* rutile GeO2 (P42/mnm) with Mo on 2.08% of the Ge sites (7.5×10²⁰ cm⁻³), periodic array of neutral dopants, at the undoped r2SCAN lattice, no spin-orbit coupling: TASK on r2SCAN geometries (remark: not checked against measurements) mean energy of the lowest Mo d resonance in the minority spin channel of the conduction band relative to the VBM 4.29 eV, lower edge of the lowest minority-spin Mo d band in the conduction band relative to the VBM 4.15 eV, top of the lowest minority-spin Mo d level in the conduction band above the valence band edge 4.40 eV, percent occupancy of the lowest minority-spin Mo d resonant level in the conduction band 0.0 %, molybdenum share of the lowest minority-spin Mo d band in the conduction band 80 %